According to HSE06+D3, YTeBr (Pmmn, orthorhombic) has a volume of 35.4 Å³ per atom.
According to MACE-MPA-0 (machine-learned potential), LaSc3S4 (Pm-3m, cubic) (biaxially strained by +0.75% in the (001) plane) has a volume of 20.5 Å³ per atom.
At the DFT (LDA) level, ZrNbRe2 (P4/mmm, tetragonal) shows a volume of 16.4 Å³ per atom.
At the DFT-PBEsol level, MgSe2 (C2/m) shows a volume of 24.2 Å³ per atom.
According to hybrid DFT (HSE06), MnCaSe2 (R-3m, rhombohedral) (remark: not the ground state) has a volume of 23.2 Å³ per atom.
At the DFT (LDA) level, V2MoCr (Fm-3m, cubic) (-0.75% uniaxial strain parallel to [110]) shows a volume of 12.6 Å³ per atom.
According to DFT-PBEsol, Rb5AuO2Te (P4/mmm, tetragonal) has a volume of 33.0 Å³ per atom.
According to mBEEF, BeZnSTe (R3m) (+0.8% uniaxial strain along [0001]) has a volume of 21.3 Å³ per atom.
At the vdW-DF2 level, ScPdAg4 (F-43m, cubic) shows a volume of 20.4 Å³ per atom.
According to GFN1-xTB (tight binding), InGa2Al3As6 (P3m1, trigonal) (biaxially strained by +4.5% in the (0001) plane) has a volume of 24.5 Å³ per atom.
At the rVV10 level, Mg2AsP3 (C2) shows a volume of 22.6 Å³ per atom.
At the SevenNet-0 (machine-learned potential) level, Pt5IrGe2Si (Amm2, orthorhombic) (remark: doubtful: it relaxed to a cell whose proportions differ from the given one's by over 8%) shows a volume of 15.7 Å³ per atom.